Calculated properties

## a-In-Ga-O (cation ratio In:Ga = 1:5), Ga atom (bonded to 4 O; 3.74 Å from the defect) at interstitial H (charge +1; as a hydroxyl; nearest metals Ga at 2.3 Å, Ga at 2.5 Å, Ga at 2.6 Å, Ga at 3.0 Å and Ga at 3.2 Å)
r2SCAN results
remark: such values missed their lab check; a learned potential made the glass
⁷¹Ga quadrupolar coupling constant C_Q: 23.7 MHz
asymmetry ηQ of the quadrupole coupling tensor: 0.46